Task: estimate the DD-RSH-CAM with spin-orbit coupling result for WMoO6 (Pmn21).
Answer: theoretical energy band gap 3.51 eV

Q: What does vdW-DF-cx give for rhenium technetium telluride (ReTcTe₄) (P-1)?
A: The enthalpy of formation is -0.16 eV/atom.

Task: estimate the DD-RSH-CAM result for potassium vanadium oxide (K₃VO₄) (P2₁3).
Answer: theoretical minimum direct energy gap less the fundamental gap with the dielectric-dependent range-separated hybrid DD-RSH-CAM 0.02 eV

Task: estimate the RPBE result for the (0001) surface of Tc3Co (R-3m).
Answer: N adsorption energy (RPBE) -1.03 eV

Q: What does HSE give for CaZrN2 (R-3m)?
A: The theoretical direct band gap is 2.13 eV and the theoretical band-gap energy (incl. SOC) is 1.38 eV.

Task: estimate the r2SCAN+rVV10 result for PdGaF7 (P21/c).
Answer: enthalpy of formation -2.06 eV/atom

Task: estimate the r2SCAN+rVV10 result for the (11-20) surface of LiSc6RuI12 (R-3).
Answer: ionisation energy 4.88 eV

Q: What does r²SCAN give for Rb2MgH4 (Pnma)?
A: The volumetric mass density is 2.31 g/cm³, the signed distance to the hull of all other phases (positive above) is 27 meV atom⁻¹ and the cohesive energy Ec is 2.09 eV/atom.

Task: estimate the r²SCAN result for a (11-21)-oriented surface of zirconium osmium phosphide (ZrOsP) (P-62m).
Answer: surface energy γ 1.69 J m-2

Task: estimate the RPBE result for the intermetallic Ba₂Mg₂Pd₃Ag₁₂ (10-11) surface (R-3m).
Answer: O adsorption energy (RPBE) -0.34 eV, CO adsorption energy (RPBE) -0.94 eV and relative adsorption energy Ead(O) − Ead(CO) at the RPBE level 0.60 eV

Q: What does the study of a defect (r2SCAN+rVV10, against HSE06's band edges) give for a Hᵢ center in Be₄TeSe₃ (P3m1)?
A: The defect formation energy for a midgap Fermi level, minimized over the allowed atomic chemical potentials is 1.27 eV.

Task: estimate the r²SCAN result for the (11-22) surface of LiZnBe3AsTe3 (P3m1).
Answer: surface energy γ 0.44 J m-2

Task: estimate the HSE06, as a correction to r2SCAN+rVV10 result for a (0001)-oriented surface of calcium bismuth oxide (CaBi₂O₆) (P-31m).
Answer: E_vac − E_VBM (HSE06) 7.27 eV and hybrid-functional (HSE06) electron affinity at the most stable facet 4.61 eV

Task: estimate the r²SCAN result for Sr2Rh4B (I4/mmm).
Answer: net magnetic moment μ 0.21 μ_B/atom

Q: What does r2SCAN, against HSE06's band edges give for a Rb_Sr center in Sr₃BaTe₂Se₂ (R-3m)?
A: The EA − EV is 0.28 eV, the deepest defect level measured from the nearest band edge is 0.28 eV, the acceptor PL peak energy is 1.88 eV and the classical carrier capture barrier ΔEb is 2.47 eV.

Q: What does r2SCAN+U give for the scheelite-type VYO₄ (001) surface (I4₁/a)?
A: The surface energy γ is 0.85 J m-2.

Task: estimate the r²SCAN result for hafnium zirconium lead boride (Hf₂ZrPbB₅) (Cmcm).
Answer: volumetric mass density 10.13 g/cm³, signed distance to the hull of all other phases (positive above) 64 meV atom⁻¹, cohesive energy Ec 6.67 eV/atom and total DOS at the Fermi energy 0.23 per eV per atom

Task: estimate the r2SCAN, against HSE06's band edges result for N on O's site in Tl2U2O7 (Imma).
Answer: donor ionization energy 2.02 eV, dopant acceptor level above the VBM 1.37 eV and deepest defect level measured from the nearest band edge 1.37 eV

Q: What does RPBE give for the (100) surface of Pd6InBi11 (Cm)?
A: The H adsorption energy (RPBE) is 0.52 eV, the CO adsorption energy (RPBE) is -0.26 eV and the relative adsorption energy Ead(H) − Ead(CO) at the RPBE level is 0.78 eV.

Task: estimate the r²SCAN result for In2AlAs3 (Cc).
Answer: ε∞ (r2SCAN) 10.32

Q: What does HSE give for Na3LiBa4Te4F4 (P-42m)?
A: The theoretical energy band gap is 3.57 eV.

Task: estimate the HSE result for NdSbO₄ (C2/c) (remark: 4f levels left out).
Answer: theoretical direct band gap 4.06 eV

Task: estimate the r²SCAN result for ruthenium osmium aluminum silicide (RuOs₃Al₄Si₂) (Amm2).
Answer: volumetric mass density 10.45 g/cm³, signed distance to the hull of all other phases (positive above) 2 meV atom⁻¹, cohesive energy Ec 6.07 eV/atom and total DOS at the Fermi energy 0.04 per eV per atom

Q: What does r2SCAN+U give for cobalt scandium aluminum oxide (Co₂ScAl₃O₈) (P4₃32)?
A: The shear modulus is 92 GPa and the E-modulus is 239 GPa.